formula; symmetry; system; method; remark; E_vac − E_VBM [eV]; experiment
SnSiO4; P-421m; (100) surface, 6.8 Å film; LDA; -; 7.8; -
SbI3; -; nanosheet; GGA-PBEsol; -; 6.1; -
wurtzite MgTe; P63mc; (11-20) surface, 9.1 Å film; GGA-PBEsol; -; 6.0; -
InGaPAs(010) slab; Pm; 14.2 Å thin film; GGA-PBEsol; -; 5.0; -
Bi2Te2S; -; neutral Te vacancy (V_Te) in a sheet, 35 atoms per supercell; GGA-PBE; -; 5.2; -
monoclinic As2Te3; -; nanosheet, number of layers: 2; r²SCAN+D3(BJ); -; 4.8; -
c-BAs(110) slab; -; 20.4 Å thin film; LDA; -; 5.2; -
Mg3F2Br4(100) slab; I4/mmm; 7.7 Å thin film; WC; -; 7.2; -
orthorhombic tridymite (SiO2); C2221; (110) face, 8.8 Å thin film; GGA-PBEsol; -; 7.2; SiO2 (amorphous): ionisation energy 9.4 eV
GeSb2Te4; R3m; nanosheet, 1-layer-thick film; LDA; doubtful; 5.3; -
Ga2AlAs3; -; (11-20) film, about 8 Å thick ({110} on the underlying cubic axes); GGA-PBEsol; -; 5.1; -
GeSSe; -; nanosheet; HSE; doubtful; 5.9; -